First-principles data

[RPBE] oxygen incorporated interstitially at the asymmetric Σ75 (3 -4 0)/(2 -11 10) interface between CsCl-type NiAl grains misoriented by 52.2°, MLFF-screened site, rank 2 out of 141 counting from the most stable, areal solute concentration 0.81 atoms/nm² (remark: not checked against measurements; counted from an added atom in the bulk, though it's lower there on a host's site; may depend on the cell's size): segregation energy from an interstitial site in bulk NiAl (negative if bound) = -1.69 eV
[PBEsol ΔSCF on r²SCAN+rVV10 geometries] Si(100)-(2×1) slab with one OH at the same end of every dimer in a row and one H at the opposite end, S atom (in a molecule with no bond to the surface; bonded to 3 O and C; accepting an H bond from O) of intact adsorbed MeSO3H, surface coverage 0.85 nm⁻² (remark: not checked against measurements; the surface is metastable, as it has a lower form; at best metastable, as a reacted form is lower): S 2p3/2 CLS (ref.: S bonded to 3 O and C in MeSO3H gas) = -1.38 eV
[optB88-vdW//rev-vdW-DF2] SiH3SiH2SiH2 adsorbed on Si-terminated IrSi(011) (b < a < c) precovered with 5.1 F nm⁻², A = 1.57 nm² (remark: the same calculation in rev-vdW-DF2 missed its lab check on clean surfaces): reaction energy of formation from gaseous SiH4 and gaseous H2 = -1.45 eV
[harmonic transition-state theory on RPBE//rev-vdW-DF2] the reaction MoH2(EtCp)2* → MoH2(EtCp)* + (EtCp)* on Mo(110) precovered with 9.1 H per nm², 1.75 nm² cell (remark: only an estimate, as no saddle converged; may be too fast, as any rise to the separated fragments isn't counted): log10 γ (reaction probability per gas-phase collision with the surface, no blocking by the layer, 300 °C) = 0.0
[optB88-vdW//rev-vdW-DF2] the reaction AlH3(N(CH3)3)* → AlH3* + N(CH3)3* on Al/Ir-terminated IrAl(110) precovered with 6.8 Cl per nm², 1.02 nm² cell (remark: the same calculation in rev-vdW-DF2 missed its lab check on clean surfaces' barriers; it may split as it lands): intrinsic activation energy of the surface step, from the adsorbed reactant = 0.89 eV
[CCSD(T)//ωB97X-D3(BJ)] the gas-phase ion-pair formation e⁻ + Se(NMe2)2 → Se(NMe2)⁻ + NMe2⁺ (rearranged) + e⁻ (remark: not checked against measurements): thermochemical onset at 0 K = 6.14 eV
[r²SCAN ΔSCF on r²SCAN+rVV10 geometries] adsorbate-free β-Ga2O3(010), Ti atom (in Cl3Ti; bonded to 3 Cl, and to 2 O of the surface) of the adsorbed product of the step TiCl4 → TiCl3* + Cl*, surface coverage 0.73 nm⁻² (remark: not checked against measurements; the surface is metastable, as it has a lower form; the product may have lower forms; less sure, as electrons probably drifted into a level that the hole pulls down; less sure for a transition metal in a compound): Ti 2p3/2 core-level shift with respect to Ti bound to 4 Cl atoms in gaseous TiCl4 = -1.24 eV, screening contribution to the Ti 2p3/2 binding energy shift with respect to Ti bound to 4 Cl atoms in gaseous TiCl4 = -1.42 eV
[r²SCAN on HSE06 geometries] HfZrO4 in Pc, W on Hf's site next to interstitial H, polar orthorhombic phase, Hf and Zr in alternate (001) planes, charge -2, spin 1/2, about C1 symmetry, nucleus: W with 1 H at 1.71 Å, 6 O at 2.06 to 2.29 Å and 1 Zr at 2.91 Å, part of the defect and with the most spin: Voronoi spin population of the atom = 0.765 electrons
[HSE06 ΔSCF on r²SCAN geometries] amorphous In-Ga-Zn oxide (In:Ga:Zn = 1:1:4), O atom (neighbours Zn at 1.93 Å (which has 4 O), Zn at 1.98 Å (4 O), Zn at 1.99 Å (4 O), In at 2.39 Å (5 O); 2.51 Å from the defect) at interstitial H (charge -1; as H on metal; nearest metals In at 1.8 Å, In at 2.1 Å, Zn at 2.2 Å, Zn at 2.4 Å and Zn at 3.2 Å) (remark: not checked against measurements; a learned potential made the glass; usually not the lowest form at this charge; without the cell's charged background, about 0.2 eV higher per unit of positive charge): O 1s binding energy relative to the average for oxygen in the defect-free film = -0.43 eV
[PBE0-D3(BJ)//ωB97X-D3(BJ)] gas-phase silylation reaction CrO2Cl2 + SiHCl3 → CrO2(SiCl3)Cl + HCl (remark: not checked against measurements; a species has a lower, rearranged form): ΔHr(T = 298 K) = 44.9 kJ mol⁻¹
[HSE06 on r²SCAN geometries] cubic SrTiO3 (Pm-3m) with Cl on 2.08% of the O sites (1.0×10²¹ cm⁻³), periodic array of neutral dopants, at the undoped r2SCAN lattice, no spin-orbit coupling (remark: not checked against measurements; forms that distort the whole host were lower): Fermi level relative to the conduction band minimum in the rigid-band model of the undoped host with the same number of electrons = 0.167 eV, density of states at the Fermi energy for a rigid-band model of the pristine host with equal electron density = 1.1e+22 per eV per cm³
[GGA-PBEsol] Ru in P63/mmc, randomly placed Pt atoms on Ru sites, 12.0 per 100 lattice sites: atomic RMSD from ideal lattice sites = 0.03 Å, maximum principal strain across cells, referenced to the volume-matched perfect crystal, with an uncertainty of up to 2 percentage points = 0.3 %
[HSE] ordered Ga0.125Al0.875N in Cm, #8, Ba_Al, alloy with ordered site occupancy, 2a crystallographic site with 4 adjacent nitrogen atoms, 1.90 Å away on average: distance between Ba and its nearest neighbor N in the -1 charge state = 2.39 Å, displacement of Ba from the lattice site in charge state -1 = 0.13 Å
[HSE06 on r²SCAN geometries] In-Zn-O in the amorphous phase (In:Zn at. ratio 5:1), O atom (bonded to 3 In; 3.04 Å from the defect) at an O vacancy (charge +2; the missing O was bonded to 4 In; nearest metals In at 2.2 Å, In at 2.2 Å, In at 2.4 Å, In at 2.4 Å and In at 3.0 Å) (remark: such values missed their lab check; a learned potential made the glass): ¹⁷O C_Q = 6.27 MHz
[RPBE//rev-vdW-DF2] the reaction CH2C* → CHC* + H* on Ni/Si-terminated NiSi(010) (axes b < a < c) (remark: not checked against measurements): reaction energy with each species adsorbed separately = 0.75 eV
[DD-RSH-CAM] ordered Ga0.75Al0.25P in P-43m, #215, Pd_Al, ordered phase of the alloy (remark: a charge may not be stable): minimum stable charge q_min = -3 e
[transition-state theory on rev-vdW-DF2//r²SCAN+rVV10] α-cristobalite SiO2(101) with 4.9 single silanols per nm², reaction O-VCl3* + NH3 → O-VCl2(NH2)* + HCl (co-reactant's ligand exchange; following O-H* + VCl4 → O-VCl3* + HCl; the grafted V is bonded to one O and one OH of the surface), 1.63 nm² cell (remark: r2SCAN+rVV10 missed its lab check on barriers; a lower path may exist; the products lie above the transition state): log rate (base 10, s⁻¹ per free site) with the gas at 1 Torr as the initial state, at 300 °C = -0.8, log rate (base 10, s⁻¹ per free site) with the gas at 1 Torr as the initial state, at 400 °C = -0.4, log10 k_ads→TS (k in s⁻¹) at 100 °C = -7.5, log10 k_ads→TS (k in s⁻¹) at 200 °C = -3.4, log10 k_ads→TS (k in s⁻¹) at 300 °C = -0.7, log10 k_ads→TS (k in s⁻¹) at 400 °C = 1.2
[ωB97X-D3(BJ)] reactant complex of the gas-phase insertion Al(CH3CH(CH3)O)(CH3)2 + GeH2 → Al(CH3CH(CH3)O)(GeH2CH3)(CH3), singlet spin state: interatomic distance R(Al-C) for the bond cleaved during the reaction = 1.95 Å, aluminum-carbon bond order from Mayer analysis for the bond that the reaction breaks = 1.11, Al–Ge separation for the bond created by the reaction = 2.78 Å, MBO of the Al–Ge bond that forms in the reaction = 0.25, Ge–C separation for the bond created by the reaction = 4.00 Å, MBO of the Ge–C bond that forms in the reaction = 0.00
[DD-PBE0 on HSE06 geometries] hexagonal lanthanum sesquioxide, (Zr_La–H_i) defect complex, charge +1, spin 1/2, about C1 symmetry, nucleus: H with 1 O at 1.02 Å, 1 Zr at 2.42 Å and 3 La at 2.69 to 2.91 Å, part of the defect and with the most spin (remark: this charge is never the stable one): ¹H isotropic hyperfine coupling constant = 9.30 MHz, electron–nuclear dipolar coupling A_dip of ¹H (A∥ = A_iso + 2A_dip) = 28.0 MHz, Voronoi spin population of the atom = 0.340 electrons
[r²SCAN+rVV10] a-Nb2O5, reaction Nb-O + HCl → Nb-Cl + H-O of one molecule with one Nb-O bond, product state, one 1.87 Å Nb–O bond chosen for a low-energy product, attacked Nb bonded to 5 O, leaving O bonded to 2 Nb at 111° to the reacting bond (remark: a learned potential made the glass; other bonds change too; the molecule splits at another bond first; the attacked bond doesn't fully break): Nb–O distance for the scissile bond (attacked to departing atom) = 2.06 Å, d(Nb–Cl) between the attacked atom and the Cl from the molecule = 2.48 Å, distance of the transferred hydrogen atom from the molecule's chlorine atom = 4.02 Å, distance between the leaving-group oxygen and the transferring hydrogen = 0.98 Å
[optB88-vdW//rev-vdW-DF2] the reaction CH3CHCH2* → CH2CHCH2* + H* on Ir(100) (remark: the same calculation in rev-vdW-DF2 missed its lab check): intrinsic activation energy of the surface step, from the adsorbed reactant = 0.41 eV, ETS relative to the gas-phase reactant = -1.24 eV
[r²SCAN+rVV10//rev-vdW-DF2] reaction Cu(P(CH3)3)(Cp)* + O* → Cu(cyclo[CCHCHCHCH])(P(CH3)3)* + OH* on Cu(111) (remark: this method puts whole depositions too far uphill; an adsorbate's ring lies on the surface, and has nearly left its metal): reaction energy with each species adsorbed separately = -0.60 eV
[LC-ωPBE-D3(BJ)/SMD//B3LYP-D4] the aqueous oxidation of the Si-Si bond of SiH(SiH3)F-SiH3 (a cluster model of silicon) by peracetic acid with HF, 3 further explicit waters, etchant at 1 mol/L, its parts already together, multistep oxidation (remark: this method missed its lab check; the change with temperature is unreliable): common logarithm of the transition-state theory (TST) rate per bond per second with 1 molar pre-associated etchant at 80 °C = -2.9
[GGA-PBEsol] w-Al0.75Sc0.25N with 6.25% Hf and 2.08% compensating vacancies on the cation sublattice, (0001) thin film, in-plane biaxial strain -2%, one Al32Sc12Hf3N48 quasirandom supercell, homogeneous ferroelectric switching along the path through the planar h-BN-like configuration (remark: not checked against measurements): polarization reversal barrier = 274.4 meV per formula unit, relative energy of the reversed state (initial state = 0, dopants not redistributed) = 8.1 meV per formula unit, Psp (half the switching charge along c) = 113.7 μC/cm2
[HISS] near-interface H interstitial in the o-HfO2(100)/a-SiO2 stack, 0.9 Å into the amorphous SiO2 from interface 1, bonded to 1 O at charge +1, bonded to 1 Si at charge -1, Fermi level at the VBM of orthorhombic HfO2, against H2 molecules (remark: one site in one model; not checked against measurements): formation energy (q = +1) = -4.43 eV, formation energy (q = -1) = 4.98 eV
[ωB97M-V//ωB97X-D3(BJ)] protonolysis reaction SnCl2(g) + PH3(g) → Sn(PH2)Cl(g) + HCl(g) (remark: this method missed its lab check on activation energies; the saddle lies below the separated products): H(TS) − H(separated reactants) at 298 K on the singlet (S = 0) surface = 86.2 kJ mol⁻¹
[r²SCAN+rVV10] Pca2₁ HfO2 with Al on 6.25% and Ta on 6.25% of the cation sites, Hf28Al2Ta2O64 SQS supercell, one configuration, matched to the polar phase's (001) plane at -2% biaxial strain, own lowest-energy orientation: average Bader charge per Al atom = 2.60 e, average Bader charge per Hf atom = 2.73 e, average Bader charge per Ta atom = 3.04 e, average Bader charge per O atom = -1.37 e
[GGA-PBEsol] a 6-atom Pd cluster on bare RuAl(110), lowest heaped or upright form: d_min(Pd-Pd) in the cluster = 2.64 Å, shortest distance to a surface Al atom = 2.40 Å, sum of the Bader charges of the cluster atoms = -2.34 e, total Hirshfeld spin moment of the cluster = 0.0 μB, binding energy of the cluster to the surface, relative to the free cluster in the same frozen geometry (positive if bound) = 14.18 eV
[r²SCAN+rVV10//rev-vdW-DF2] the reaction Al(CH3CH(CH2)CH3)(Cp)* → Al(Cp)* + CH3CH(CH2)CH3* on Al/Cu-terminated θ-CuAl2(101) (remark: the same calculation in rev-vdW-DF2 missed its lab check): intrinsic activation energy of the surface step, from the adsorbed reactant = 0.73 eV
[PBEsol ΔSCF on r²SCAN+rVV10 geometries] hydroxylated wurtzite ZnO(10-10), with 3.0 terminal OH, 3.0 bridging OH and 3.0 H2O per nm² of surface, N atom (in C4H13N2Si; bonded to 2 C and Si; accepting an H bond from O) of the adsorbed product of the step O-H* + SiH(NMe2)3 → O-SiH(NMe2)2* + HNMe2, surface coverage 0.75 nm⁻² (remark: not checked against measurements; the product may have lower forms): ΔEB(N 1s) relative to gas-phase 3DMAS (N bound to 2 C and Si) = -0.23 eV
[r²SCAN ΔSCF on r²SCAN+rVV10 geometries] bare zinc-blende ZnS(110), surface Zn atom (bonded to 3 S, and to Cl of the adsorbate; level with the adsorbate-free surface's top heavy atom) beside reacted SiCl4 (split into Cl3Si (on S and Zn) and Cl (on Zn)), surface coverage 0.82 nm⁻² (remark: its lab check passed, but had no case like this; its calibration, in a metal, may not carry over; other products may be lower): Zn 2p3/2 core ionization energy (relative to the vacuum level of the surface with no adsorbate, calibrated using one experimental peak) = 1027.33 eV
[rev-vdW-DF2 + harmonic transition-state theory] N diffusion toward the bulk at the Rh(100) surface, N_ads → N_sub for the weakest-bound of 3 adatoms per cell (5.2 atoms nm⁻²), minimum-energy sites, subsurface site taken within the first 2.15 Å, coadsorbates staying on the surface (remark: not checked against measurements): decimal logarithm of the rate constant k in reciprocal seconds at 200 °C = -3.5, decimal logarithm of the rate constant k in reciprocal seconds at 300 °C = -0.7, decimal logarithm of the rate constant k in reciprocal seconds at 400 °C = 1.3